Computed values

According to rMS-RPBEl, MnSiN2 (manganese silicon nitride) (P63/mmc) (remark: not the ground state) has a density of states N(E) averaged over approximately EF ± 0.2 eV of 0.125 states/eV per atom, a DOS spin polarization near EF of 77.05 % and a maximum local spin moment of 2.831 μ_B. According to rev-vdW-DF2, B2PN (P-6m2) (Pmm2 order with 0% unlike pairs) has a total-energy difference E − E(ordered Amm2) of 398.4 meV atom⁻¹. According to MEAM (force field), MnNi2 (C2/m) (uniaxial ε_[010] = +2.25%, ε⊥ = 0) has a strain energy per atom of 4.791 meV atom⁻¹ and an applied uniaxial stress (σ > 0 for tension) of 5.743 GPa. According to rVV10, C5H5N3Te (P-1) has a mean atomic volume of 12.0 Å3/atom.